crystal & space group & system & method & remark & theoretical band gap [eV] \\
\hline
Co7Pd2 & P-31m & - & DFT (PBEsol) & - & 0.00 \\
Pt4Ag3Sn & I4/mmm & - & DFT-LDA & - & 0.00 \\
Mn2CoGe & P4/mmm & -3% biaxial strain in the (001) plane & hybrid DFT (HSE06) & doubtful: it relaxed to a cell whose proportions differ from the given one's by over 8% & 0.00 \\
Sb2Ga2Se3Te3 & P2/m, no. 10 & - & optB88-vdW & - & 0.00 \\
Ti3S3SeTe2 & Cm, no. 8 & lattice fixed to that of Mo3S3SeTe2 & TM & - & 0.00 \\
WNbSeTe3 & P3m1, no. 156 & +1.5% [1-100]/[11-20] shear strain & TM & - & 0.00 \\
MgCd2Zn3Te6 & Cm, no. 8 & - & evGW0@r²SCAN & - & 2.18 \\
half-Heusler TiPtGe & F-43m & +0.75% uniaxial strain along [110] & hybrid DFT (HSE06) & - & 1.61 \\
Ba4AsTe2I & I4/mmm, no. 139 & - & evGW@r²SCAN & - & 1.89 \\
LaO2 & Fm-3m, no. 225 & - & hybrid DFT (HSE06) & - & 0.00 \\
CaWS4 & P2/c, no. 13 & - & DFT (r2SCAN) & - & 0.57 \\
MnV2S2Se2 & C2/m, no. 12 & ↑↑ spin arrangement & WC & - & 0.00 \\
W3Mo2Ru5 & P4/mmm & on the lattice of Nb3Mo2Ru5 & OFR2 & - & 0.00 \\
MoWTe4 & P-6m2 & - & DFT-LDA & - & 0.78 \\
Li2MgNi3H9 & P-3m1, no. 164 & - & rSCAN & - & 0.00 \\
Sc4Rh8Zn2InGa & I4/mmm, no. 139 & - & DFT (PBEsol) & - & 0.00 \\
Pt2CuAl4 & C2/m & on the lattice of Ni2CuAl4 & HSEsol & - & 0.00 \\
Ge4RuP4 & P1, no. 1 & [100] axis strained uniaxially by -2.25% & AM05 & - & 0.99 \\
TiSn2Pt2S10 & P3m1 & on the lattice of TiSn2Pt2Se10 & DFT-LDA & - & 0.18 \\
Sn3CGe2 & Imm2, no. 44 & under 6 GPa & optB88-vdW & - & 0.00 \\
InGaAsSb & P3m1, no. 156 & lattice fixed to that of InGaPSb & DFT (PBEsol) & - & 0.00 \\
SrSnTeO6 & P312, no. 149 & - & hybrid DFT (HSE06) & - & 4.66 \\
C10H2F2O2S2 & C2/c, no. 15 & - & optB88-vdW & - & 1.02 \\
ZrRhAl & P-62m, no. 189 & - & hybrid DFT (HSE06) & - & 0.00 \\